First-principles data

Formula  Space group  Case  Theory  Remark  Result
GaAs  F-43m  Mg on Ga's site at the As core of the 90° Shockley partial, Burgers vector 1/6⟨112⟩, line along ⟨110⟩, glide plane (111), core structure: glide set, with the double-period reconstruction, one defect per 16.0 Å of line  HSE06 on r²SCAN geometries  not checked against measurements  most stable charge state at the dislocation core with the Fermi level at mid-gap -1 e; most stable charge state in the bulk with the Fermi level at mid-gap -1 e
an extra Tl atom in organosilicate glass (SiCOH) with two methyl groups to three Si  -  Fermi level at mid-gap  HSE06 on r²SCAN geometries  not checked against measurements; the glass is a bond-switching model  minimum-energy charge state q 1 e
additional lithium atom in the amorphous Na₂Si₂O₅ matrix  -  EF = Eg/2 above the VBM  DD-PBE0 on r²SCAN geometries  not checked against measurements; a learned potential made the glass  minimum-energy charge state q 1 e
an extra Ga atom in amorphous SiO2 of ordinary density, built by bond switching  -  Fermi level at mid-gap  r²SCAN+rVV10 on r²SCAN geometries  not checked against measurements; the glass is a bond-switching model  minimum-energy charge state q 1 e
single La interstitial in amorphous SiO₂ containing one OH group for every six Si atoms  -  EF = Eg/2 above the VBM  PBEsol on r²SCAN geometries  not checked against measurements; the glass is a bond-switching model  minimum-energy charge state q 1 e
additional ruthenium atom in the amorphous La₂O₃ matrix  -  EF = Eg/2 above the VBM  r²SCAN+rVV10 on r²SCAN geometries  not checked against measurements; a learned potential made the glass  minimum-energy charge state q 2 e
additional sodium atom in the amorphous Ga₂O₃ matrix  -  EF = Eg/2 above the VBM  r²SCAN+rVV10 on r²SCAN geometries  not checked against measurements; a learned potential made the glass  minimum-energy charge state q 1 e
SiC  P6₃mc  substitutional V on the Si site at the C core of the basal 30° Shockley partial dislocation, 4H polytype, Burgers vector 1/3⟨1-100⟩, line along ⟨11-20⟩, glide plane (0001), core structure: glide set, with its core atoms paired along the line, one defect per 12.3 Å of line  HSE06 on r²SCAN geometries  not checked against measurements  most stable charge state at the dislocation core with the Fermi level at mid-gap 0.00 e; most stable charge state in the bulk with the Fermi level at mid-gap 0.00 e; charge transition level ε(+1/0) at the dislocation core, relative to the bulk VBM 0.68 eV; charge transition level ε(0/-2) at the dislocation core, relative to the bulk VBM 2.28 eV; charge transition level ε(+1/0) in the bulk, relative to the VBM 1.05 eV; charge transition level ε(0/-1) in the bulk, relative to the VBM 1.96 eV